First-principles data

| compound | symmetry | system | functional | remark | result | experiment |
|---|---|---|---|---|---|---|
| SiGe | No. 8 | neutral germanium monovacancy (VGe) (site 3 of 4), -2% equibiaxial strain in (11-20) ∥ cubic {110}, supercell size: 32 atoms, μ at the Ge-rich limit | DFT (PBEsol) | doubtful | ΔE$_f$ 1.82 eV | - |
| ScBiSb$_2$Se$_6$ | - | manganese replacing scandium (MnSc) in a sheet, 1 out of 4 | DFT (PBEsol) | - | substitutional energy 3.73 eV | - |
| TiSi | No. 194 | (10-10) facet, t$_{film}$ = 11.8 Å | DFT (PBEsol) | - | theoretical band gap 0.00 eV | bulk TiSi (Pnma): band gap = 0 eV (metallic, no gap) |
| Rh$_2$GeSi | No. 31 | (100) facet, t$_{film}$ = 6.4 Å | PET-OMat-S (machine-learned potential) | - | γ$_{surf}$ 1.44 J m⁻² | - |
| SnGeBi4Se8 | - | sheet | HSE03 | doubtful | E$_{vac}$ − E$_{VBM}$ 5.87 eV | - |
| Zn$_2$SSe | No. 8 | (010) facet, t$_{film}$ = 7.8 Å | PBE0@PBE | - | electron affinity (EA) 2.87 eV | - |
| Co$_9$Cu$_5$ | No. 156 | iron replacing cobalt (FeCo) (site 9 of 9), dopant: Fe, 11.1% | DFT (PBEsol) | - | lattice parameter a 2.468 angstrom; c lattice constant 28.56 angstrom; mean dopant-site bond length (CN = 12) 2.507 angstrom; change in cell volume per atom 0.408 % | - |
| Al$_2$GeSiO$_7$ | No. 8 | (010) facet, t$_{film}$ = 7.8 Å | DFT (PBEsol) | - | theoretical band gap 2.88 eV | - |
| Ga$_4$PAsSb$_2$ | No. 1 | neutral gallium-on-antimony antisite defect (GaSb) (site 1 of 2), vs. pure elements, 32 atoms/cell | DFT (r2SCAN) | - | ΔE$_f$ 1.19 eV | - |
| Mg8S6SeTe | Cm | - | DFT (PBE) | doubtful: it includes the strain energy of another functional's geometry | formation enthalpy -1.32 eV atom⁻¹ | - |
| Ag$_2$O$_3$ | No. 43 | (010) facet, t$_{film}$ = 6.5 Å | DFT (r2SCAN) | - | electron affinity (EA) 6.55 eV | - |
| rhombohedral YOF | R-3m | (0001) surface, 12.5 Å film | DFT (PBEsol) | - | average nearest-neighbor distance ⟨d$_{NN}$⟩ 2.288 angstrom; film thickness measured between the outermost atomic centers 10.81 angstrom; minimum nearest-neighbour distance 2.248 angstrom | - |
| Hf$_2$ZrTi$_2$N$_5$ | No. 139 | (110) facet, t$_{film}$ = 6.6 Å | DFT (PBEsol) | - | WF 2.47 eV | - |
| AlSb | - | film, in (11-20) orientation,, slab thickness of about 11 Å | DFT (LDA) | - | E$_{vac}$ − E$_{VBM}$ 5.19 eV | - |
| GaAl2P2As | P3m1 | (11-20) surface, 3.9 Å film | DFT (r2SCAN) | - | E$_{vac}$ − E$_{VBM}$ 6.01 eV | - |
| Al$_2$NP | No. 156 | (11-20) facet, t$_{film}$ = 8.7 Å | DFT (PBE) | - | γ$_{surf}$ 0.28 J m⁻² | - |
| CoAuIn$_2$Al$_2$ | No. 166 | (11-20) facet, t$_{film}$ = 6.3 Å | DFT (PBEsol) | - | WF 4.40 eV | - |
| Sb$_2$SeTe$_2$ | No. 8 | - | DFT (LDA) | doubtful: it includes the strain energy of another functional's geometry | formation enthalpy -0.17 eV atom⁻¹ | - |
| CdZnS$_2$ | No. 160 | (11-20) facet, t$_{film}$ = 7.9 Å | DFT (PBEsol) | - | theoretical minimum direct band gap 2.058 eV | - |
| CoCu | No. 187 | (11-20) facet, t$_{film}$ = 7.4 Å | PET-OMat-S (machine-learned potential) | - | γ$_{surf}$ 1.96 J m⁻² | - |
| InGa4As4Sb | R3m | (11-20) surface, 6.2 Å film | PET-OMat-S+D3(BJ) (machine-learned potential) | - | γ$_{surf}$ 0.72 J m⁻² | - |
| Hf4SSe7 | P1 | - | r2SCAN+rVV10 | - | theoretical largest E$_g$ near the Fermi energy 0.634 eV; theoretical energy gap between occupied and unoccupied states 0.634 eV | - |
| NbSi$_3$C$_4$ | No. 156 | - | SevenNet-l3i5 (machine-learned potential) | - | volume per atom 11.4 Å3/atom | - |
| NaInSe2 | R-3m | (11-20) surface, 5.9 Å film | DFT (PBEsol) | - | average nearest-neighbor distance ⟨d$_{NN}$⟩ 2.683 angstrom; film thickness measured between the outermost atomic centers 4.281 angstrom; minimum nearest-neighbour distance 2.524 angstrom | - |